C₁₀F₂₂ [P-1]
functional: rVV10
remark: doubtful
harmonic mean of the directional hole effective masses: 4.496 m_e

NaVF3 [Imma]
functional: DFT (r2SCAN)
ΔHf: -2.98 eV atom⁻¹

W₂Si₃C₅ [Imm2], -3% uniaxial strain along [010]
functional: mBEEF
N(E) within ~0.2 eV of EF: 0.361 states/eV per atom

NbPt2Co [P4/mmm]
functional: DFT (r2SCAN)
elastic stiffness constant C13: 197.3 GPa
elastic stiffness constant C33: 409.6 GPa
elastic stiffness constant C44: 145.5 GPa
VRH Poisson's ratio: 0.291
longitudinal sound velocity vl (polycrystalline): 5.326 km/s
shear sound speed (polycrystalline): 2.893 km/s